Calculated properties

* Bi2Cu2InO4Te2 in I4/mmm: r²SCAN+rVV10 computed band gap 0.00 eV
* tetragonal Mg2KCs2H7 in I4/mmm: hybrid DFT (HSE06) computed band gap 4.22 eV
* RhF3 in Pnma: hybrid DFT (HSE06) computed band gap 2.99 eV
* monoclinic Zn2Ca3Sb4 in C2/m: r²SCAN+rVV10 computed band gap 0.00 eV
* Cs2TaI2Cl4 in I4/mmm: hybrid DFT (HSE06) computed band gap 0.97 eV
* K2CeYTe4 in P2/m: hybrid DFT (HSE06) computed band gap 2.08 eV
* NiP5O14 in P21/c: hybrid DFT (HSE06) computed band gap 0.88 eV
* LiPu4F10 in P-1: hybrid DFT (HSE06) computed band gap 0.00 eV
* MgGa2Te4 in I-4: hybrid DFT (HSE06) computed band gap 2.18 eV
* orthorhombic In5MgSr6 in Immm: DFT (r2SCAN) computed band gap 0.00 eV
* cubic Rb2Ge2O3 in I213: DFT (r2SCAN) computed band gap 2.05 eV
* β-Mo8O23: r²SCAN+U computed band gap 0.74 eV
* orthorhombic Pb4PoS3 in Amm2: r²SCAN+rVV10 computed band gap 0.52 eV
* rhombohedral TaKI3Cl3 in R3m: hybrid DFT (HSE06) computed band gap 1.95 eV
* monoclinic V5TaC6 in C2/m: DFT (r2SCAN) computed band gap 0.00 eV
* Ca3Sn2N2 in P21/m: hybrid DFT (HSE06) computed band gap 0.00 eV
* hexagonal GaSc4C2As in P-6m2: DFT (r2SCAN) computed band gap 0.00 eV
* monoclinic MoVO5 in Cm: GW (G₀W₀@r²SCAN) computed band gap 1.29 eV; vs measured: MoVO5 (P4/n): optical gap = 0.9 eV (direct allowed extrapolation, lower of two edges, photoacoustic spectroscopy)
* trigonal LaPbKBr6 in P-31c: r²SCAN+rVV10 computed band gap 4.10 eV
* orthorhombic Bi3GaAu in Ima2: r²SCAN+rVV10 computed band gap 0.00 eV
* UHf2Se6 in C2/m: hybrid DFT (HSE06) computed band gap 1.24 eV
* rhombohedral ZnC2S2O6F6 in R-3: hybrid DFT (HSE06) computed band gap 8.14 eV
* orthorhombic MoLa2Te3O12 in Pnma: hybrid DFT (HSE06) computed band gap 4.84 eV
* orthorhombic Al2NiY2 in Immm: DFT (r2SCAN) computed band gap 0.00 eV